First-principles data

Formula, Space group, Case, Theory, Work function Φ [eV]
(001)-oriented CoS2Cl2 surface, No. 12, 7.0 Å thick, LDA, 5.7